Q: What does r2SCAN+rVV10 give for a shorted capacitor of wurtzite Ga0.67Sc0.33N (0001) between W-ended WN(0001) electrodes (8 cation planes thick, ordered alloy with zigzag chains of the rarer cation, NiAs-type WN strained to fit the film, single domain, at the interface that the polarization points away from) (remark: not checked against measurements; an interface reacted)?
A: The areal density of contacts from the film's N to the electrode's W is 31.7 per nm², the shortest length of contacts from the film's N to the electrode's W is 2.03 Å, the mean length of contacts from the film's N to the electrode's W is 2.09 Å, the areal density of contacts from the film's Ga to the electrode's W is 21.1 per nm², the shortest length of contacts from the film's Ga to the electrode's W is 2.64 Å and the mean length of contacts from the film's Ga to the electrode's W is 2.99 Å.